DFT results

| Crystal | Space group | System | Theory | Remark | Result |
|---|---|---|---|---|---|
| beta-silicon nitride | - | Tc substituting for Si, N↑ − N↓ equivalent to 3 μB at q = -4 and 2 μB at q = -5 | DD-r2SCAN | one charge is never the lowest (negative U); an unsure charge correction; such barriers missed their lab check, and real ones can be far lower | classical e⁻ capture barrier (CCD curve crossing, q_initial = -4) 0.44 eV; electron capture barrier from Marcus theory (initial charge state -4) 0.43 eV |
| α-alumina | R3̄c, No. 167 | Cu substituting for Al, N↑ − N↓ equivalent to 2 μB at q = 0 and 1 μB at q = -1 | DD-r2SCAN | such barriers missed their lab check, and real ones can be far lower | classical activation energy for hole capture at charge -1, from the CC diagram 1.07 eV; Marcus-theory energy barrier to hole capture, initial charge -1 0.84 eV |
| 4H-silicon carbide | - | Mg substituting for Si paired with a Si-on-C antisite, on the quasi-cubic site of C and the quasi-cubic site of Si, net spin 1 μB at charge -1 and 0 μB at charge -2 | HISS | the pair isn't bound at some charges; such barriers missed their lab check, and real ones can be far lower | classical e⁻ capture barrier (CCD curve crossing, q_initial = -1) 0.24 eV; electron capture barrier from Marcus theory (initial charge state -1) 0.24 eV |
| monoclinic ZrO2 | P21/c | Sr on Zr's site, net spin 0 μB at charge 0 and 1 μB at charge -1, in a metastable form at charge -1 | r2SCAN | one charge is never the lowest (negative U); one vibration describes it poorly; the host also self-traps holes; from an extrapolated curve; such barriers missed their lab check, and real ones can be far lower | classical activation energy for hole capture at charge -1, from the CC diagram 0.95 eV; Marcus-theory energy barrier to hole capture, initial charge -1 0.47 eV |